K3Sb7O9S3 (P63): calculated and measured properties

Band gap. Calculations give 2.54 eV with HSE06 and 2.10 eV with r2SCAN. In the lab it is 2.29 eV (optical gap, cetineite, single crystal, 298 K, optical absorption threshold) and 2.25 eV (optical gap, cetineite, single crystal, 298 K, photoconductivity onset).